Calculated properties

When the gas-phase dissociative electron attachment e⁻ + RuCpH(CO) → RuH(CO)⁻ + Cp is calculated with CCSD(T)//ωB97X-D3(BJ) (remark: not checked against measurements; some of this molecule's thresholds have a large triples correction; a ground state's spin is unsure), the thermochemical reaction threshold ΔE(0 K) is 2.90 eV.